Computed values

r2SCAN shifted to the HSE06 gap gives K2AgCuF6 (Fm-3m) a direct absorption at 589 nm of 71 per μm and an efficiency of an ideal solar cell 0.5 μm thick by direct absorption of 32.7 %.